CsMgNaO2(001) surface [C2/c, monoclinic], 9.7 Å film
functional: LDA
remark: doubtful: it includes the strain energy of another functional's geometry
surface formation energy: 0.82 J/m^2